Simulation summary

With r2SCAN, we obtain for a Zn atom (bonded to 4 O; 3.91 Å from the defect) at an O vacancy (charge 0; the missing O was bonded to 2 In and 1 Ga; nearest metals In at 1.7 Å, In at 1.8 Å, Ga at 2.2 Å, Ga at 2.9 Å and In at 3.4 Å) in InGaZnO4 in a low-density amorphous state at 5.24 g/cm³ (remark: not checked against measurements; a learned potential made the glass; with the core hole its sign may differ) a Zn 1s XPS binding energy shift (initial-state approximation) referenced to the mean of all Zn sites in the defect-free film of -0.45 eV and a ΔEB(Zn 1s, initial state) with respect to the same site in the defect-free cell of -0.45 eV.